Calculations on tetragonal Rh5Cu (P4/mmm, No. 123) (pressurized to 12 GPa) with r2SCAN yield an atomic volume of 13 Å³/atom. Calculations on orthorhombic Al2SiO5 (Cmcm, No. 63) (lattice parameters set to Al2TiO5 values) with r2SCAN+D3(BJ) yield a lowest zone-center optical phonon frequency (negative if imaginary) of 117.3 1/cm, a one-third of the trace of the high-frequency dielectric tensor of 3.036 and an orientationally averaged refractive index in the long-wavelength limit of 1.742. When unstrained Al2SiO5 (fibrolite (sillimanite), Pnma) is measured, the refractive index is 1.665 (at 589 nm, mean of highest and lowest indices). Calculations on 1T-HfSe2 (P-3m1) (+1.5% shear strain between [1-100] and [0001]) with optB86b-vdW yield a ΔE vs. the undeformed cell of 0.207 meV atom⁻¹ and a shearing stress of 0.172 GPa. With PBEsol on HSE06 bands + SOC, we obtain for Sc3AlN4 (C2/m) a μn (directional avg., T = 300 K) of 562.4 cm²/Vs and a p-type carrier mobility at room temperature (orientational average) of 274.7 cm²/Vs. With MS2, we obtain for GaNbO4 (F-43m) a formation enthalpy of -2.2 eV per atom. Calculations on PbCdSTe (Cm) with r2SCAN (remark: doubtful) yield a calculated minimum direct energy gap of 0.979 eV. Calculations on trigonal Cd2MgSeTe2 (P3m1, No. 156) with PBEsol (remark: without LO-TO splitting) yield a top zone-centre optical mode of 290 1/cm. With mBJ, we obtain for B7NP6 (I-4m2) (-3.6% uniaxial strain along [001]) a calculated energy band gap of 1.2 eV. With optB86b-vdW, we obtain for monoclinic Ag6In (C2/m, No. 12) (remark: doubtful: it includes the strain energy of another functional's geometry) a formation enthalpy of 0.0 eV per atom. With r2SCAN, we obtain for Ti6Mn3TlIn2 (Cmmm) an atomic volume of 16 Å³/atom. Calculations on orthorhombic ordered PtSe0.5S0.5 (Fmmm, No. 69) with HSE06 yield an atomic volume of 20 Å³/atom. With r2SCAN, we obtain for tetragonal HfAsN (P4/nmm, No. 129) a ρ of 8.913 g/cc, an average nearest-neighbor distance ⟨dNN⟩ of 2.322 Å, a lattice parameter a of 3.862 Å, a unit cell dimension c of 6.681 Å and a mean N-site bond distance (CN = 8) of 2.425 Å. Calculations on monoclinic BaCF (C2/m, No. 12) with r2SCAN+D3(BJ)-ATM yield a calculated minimum direct energy gap of 3.714 eV. With PBEsol, we obtain for monoclinic ZnPb5Se6 (C2/m, No. 12) (lattice parameters set to CdPb5Se6 values) (remark: without LO-TO splitting) a top zone-centre optical mode of 151 1/cm. With r2SCAN+rVV10, we obtain for tetragonal Ti2ZnNi3Al2 (P-4m2, No. 115) an atomic volume of 13 Å³/atom. With HSE06, we obtain for tetragonal LaAuGa6 (P4/mmm, No. 123) (pressurized to 20 GPa) (remark: without LO-TO splitting) a top zone-centre optical mode of 325 1/cm. Calculations on orthorhombic BaCu2HfS4 (I222, No. 23) with r2SCAN yield a lattice parameter a of 6.150 Å, a b lattice parameter of 7.516 Å, a unit cell dimension c of 8.328 Å, a ρ of 4.927 g/cc, an average nearest-neighbor distance ⟨dNN⟩ of 2.347 Å and a minimum distance from Hf to its nearest neighbors of 2.404 Å. Calculations on Ti2Ni (I4/mmm) with MACE-MPA-0 (machine-learned potential) (remark: without LO-TO splitting) yield a top zone-centre optical mode of 303 1/cm. Calculations on HgBe3S2Te2 (R3m) with PET-OMat-S (machine-learned potential) (remark: without LO-TO splitting) yield a top zone-centre optical mode of 677 1/cm. With PBEsol+DMFT, we obtain for cubic BaSrNi2O6 (Fm-3m, No. 225) a largest long-lived d-shell local moment in the paramagnetic state of 0.109 μB, a maximum short-time (τ = 0) d-shell moment of 1.235 μB and a quasiparticle mass renormalisation of 1.186. With r2SCAN, we obtain for NbRuNiAl (I-4m2) a formation enthalpy of -0.5 eV per atom. With OFR2, we obtain for cubic HfMnPtRh (F-43m, No. 216) a formation enthalpy of -0.7 eV per atom. With PBEsol, we obtain for trigonal RbIrTe2 (P-3m1, No. 164) (remark: doubtful) a one-third of the trace of the high-frequency dielectric tensor of 12.48, a mean κ_lat (T = 300 K) of 5.195 W/mK, a basal-plane (⊥ c) lattice thermal conductivity at room temperature of 7.106 W/mK, a κL along the c axis at room temperature of 1.373 W/mK, a lattice thermal conductivity (κxx + κyy + κzz)/3 at room temperature with one isotope per element of 5.280 W/mK and an orientationally averaged refractive index in the long-wavelength limit of 3.532. With PBEsol, we obtain for tetragonal HfW2VC4 (P4/mmm, No. 123) a calculated energy band gap of 0.0 eV. Calculations on tetragonal AgCuTl2S4 (I-42m, No. 121) (ε_biax = +2.4% in the (001) plane) with r2SCAN yield a lowest zone-center optical phonon frequency (negative if imaginary) of 42.89 1/cm. Calculations on cubic Sr3BiBr3 (Pm-3m, No. 221) with PET-OMAD-S+D3(BJ) (machine-learned potential) yield a formation enthalpy of -1.9 eV per atom. With r2SCAN, we obtain for monoclinic Ba2CdB2O6 (C2/m, No. 12) (+2% uniaxial strain parallel to [010]) a static dielectric constant ε0 of 13. Calculations on rhombohedral Mg2InN (R-3m, No. 166) with SevenNet-l3i5 (machine-learned potential) yield a formation enthalpy of -0.4 eV per atom. Calculations on cubic Ba2GaSbO6 (Fm-3m, No. 225) with PBEsol (remark: without LO-TO splitting) yield a top zone-centre optical mode of 719 1/cm. With HSE06, we obtain for SrAlAuS3 (Cmcm) a lowest zone-center optical phonon frequency (negative if imaginary) of -91.92 1/cm. With TM, we obtain for BaYAuTe3 (Cmcm) a calculated energy band gap of 0.6 eV. Calculations on tetragonal LaScMo10 (I4/mmm, No. 139) with PBEsol yield a density of states within about 0.4 eV of the Fermi energy of 0.739 states/eV per atom, a Voigt–Reuss–Hill shear modulus of 81.30 GPa, an E_Hill of 211.7 GPa, a max. Γ phonon freq. (computed cell) of 258.1 1/cm, a formation energy referenced to the P4/mmm phases of ScMo5 and LaMo5 of 5.102 meV atom⁻¹ and a VRH Poisson's ratio of 0.302.